Computed values

SnFe2LaO6 (P1, no. 1) | r2SCAN+U | single-axis rms displacement u_rms (La, 298 K) 0.083 Å | single-axis rms displacement u_rms (Fe, 298 K) 0.074 Å | single-axis rms displacement u_rms (Sn, 298 K) 0.063 Å | single-axis rms displacement u_rms (O, 298 K) 0.084 Å
scheelite-type dysprosium vanadate | r2SCAN | single-axis rms displacement u_rms (Dy, 298 K) 0.065 Å | single-axis rms displacement u_rms (V, 298 K) 0.062 Å | single-axis rms displacement u_rms (O, 298 K) 0.082 Å
monoclinic copper germanium sulfide | r2SCAN | single-axis rms displacement u_rms (Cu, 298 K) 0.120 Å | single-axis rms displacement u_rms (Ge, 298 K) 0.087 Å | single-axis rms displacement u_rms (S, 298 K) 0.092 Å
USb2O6 (C2/m, no. 12) | r2SCAN+rVV10 | single-axis rms displacement u_rms (U, 298 K) 0.080 Å | single-axis rms displacement u_rms (Sb, 298 K) 0.084 Å | single-axis rms displacement u_rms (O, 298 K) 0.108 Å
Mg6MnS8 (Fm-3m) | r2SCAN | single-axis rms displacement u_rms (Mg, 298 K) 0.095 Å | single-axis rms displacement u_rms (Mn, 298 K) 0.077 Å | single-axis rms displacement u_rms (S, 298 K) 0.082 Å
InZn2CuSe4 (I-42m, no. 121) | r2SCAN | single-axis rms displacement u_rms (Cu, 298 K) 0.131 Å | single-axis rms displacement u_rms (Zn, 298 K) 0.116 Å | single-axis rms displacement u_rms (In, 298 K) 0.107 Å | single-axis rms displacement u_rms (Se, 298 K) 0.100 Å
thulium(III) sulfide (R-3c, no. 167) | r2SCAN | single-axis rms displacement u_rms (Tm, 298 K) 0.087 Å | single-axis rms displacement u_rms (S, 298 K) 0.095 Å
InBa4SbO8 (Cmmm, no. 65) | r2SCAN | single-axis rms displacement u_rms (Ba, 298 K) 0.084 Å | single-axis rms displacement u_rms (In, 298 K) 0.063 Å | single-axis rms displacement u_rms (Sb, 298 K) 0.058 Å | single-axis rms displacement u_rms (O, 298 K) 0.100 Å
AlB2-type BaGa2 (P6/mmm) | r2SCAN | single-axis rms displacement u_rms (Ba, 298 K) 0.113 Å | single-axis rms displacement u_rms (Ga, 298 K) 0.108 Å
PdIrMg4Si2 (P-6m2, no. 187) | r2SCAN | single-axis rms displacement u_rms (Mg, 298 K) 0.092 Å | single-axis rms displacement u_rms (Ir, 298 K) 0.062 Å | single-axis rms displacement u_rms (Pd, 298 K) 0.074 Å | single-axis rms displacement u_rms (Si, 298 K) 0.081 Å
trirutile nickel antimonate | r2SCAN+U | single-axis rms displacement u_rms (Ni, 298 K) 0.061 Å | single-axis rms displacement u_rms (Sb, 298 K) 0.050 Å | single-axis rms displacement u_rms (O, 298 K) 0.072 Å
Pd2Te3 (P-3m1, no. 164) | r2SCAN+rVV10 | single-axis rms displacement u_rms (Pd, 298 K) 0.099 Å | single-axis rms displacement u_rms (Te, 298 K) 0.101 Å
La3O3S (R-3, no. 148) | r2SCAN | single-axis rms displacement u_rms (La, 298 K) 0.072 Å | single-axis rms displacement u_rms (O, 298 K) 0.089 Å | single-axis rms displacement u_rms (S, 298 K) 0.085 Å
Ag2BeSiTe4 (I-4) | r2SCAN+rVV10 | single-axis rms displacement u_rms (Ag, 298 K) 0.161 Å | single-axis rms displacement u_rms (Be, 298 K) 0.125 Å | single-axis rms displacement u_rms (Si, 298 K) 0.105 Å | single-axis rms displacement u_rms (Te, 298 K) 0.117 Å
Hf5Ga2C3 (R-3m) | r2SCAN | single-axis rms displacement u_rms (Hf, 298 K) 0.052 Å | single-axis rms displacement u_rms (Ga, 298 K) 0.106 Å | single-axis rms displacement u_rms (C, 298 K) 0.061 Å
Nb3B4 (Immm, no. 71) | r2SCAN | single-axis rms displacement u_rms (Nb, 298 K) 0.045 Å | single-axis rms displacement u_rms (B, 298 K) 0.060 Å